{"compound": "stannite Cu2CdSnTe4", "system": "(110)-plane biaxial strain: -2.4%", "method": "r²SCAN", "calculated electronic band gap [eV]": 0.00}
{"compound": "ramsdellite TiO2", "space_group": "Pnma", "system": "+2% biaxial strain in the (100) plane", "method": "HSE12", "calculated electronic band gap [eV]": 4.54, "measured": "unstrained TiO2 (tetragonal): band gap 3.05 eV"}